Calculated properties

When an O atom (in C5H9O2; bonded to H and C; donating an H bond to O) of reacted acetylacetone (enol) (turned into C5H9O2 (with H from the slab, on Si)) on α-cristobalite SiO2(101) with 4.9 Si-H per nm² (coverage 0.61 per nm²) is calculated with r2SCAN+rVV10 (remark: other products may be lower), the bond length O-H is 0.97 Å, the bond length O-C is 1.36 Å, the hydrogen-bond length from H to its acceptor (donated to O) is 1.87 Å and the height above the adsorbate-free surface's top heavy atom is 2.7 Å.